crystal & case & functional & remark & Cd 3d core-level shift (CLS) referenced to the ideal bulk crystal [eV] \\
\hline
sphalerite-type CdTe & P atom occupying a Te lattice site complexed with a vacant Te site, charge +1, atom: Cd with 1 P at 2.46 Å and 2 Te at 2.82 Å, 2.5 Å from the defect & PBEsol ΔSCF on r²SCAN geometries & such values missed their lab check, which had only other elements & 0.32 \\